Computed values

Compound; Space group; System; Theory; Result; measured
orthorhombic CoPtGeSi; No. 26; (010) facet, 12.1 Å thick film; PBEsol; surface energy σ 2.0 J m⁻²; -
trigonal Ti3Se2Te4; No. 156; Cl_Se center (site 1 of 2), sublattice concentration 1/8; PBE+D3(BJ); near-Fermi-level density of states (DOS, window half-width ≈ 0.4 eV) 0.502 states/eV per atom; -
monoclinic InGaP2; No. 8; -; HSE06@PBE; calculated band gap 1.6 eV; Ga0.5In0.5P (alloy, F-43m): band gap = 1.85 eV (direct)
MgCdO2; P4/mmm; (110) surface, 6.9 Å film; HSE06@PBE; calculated Eg (direct) 3.310 eV; -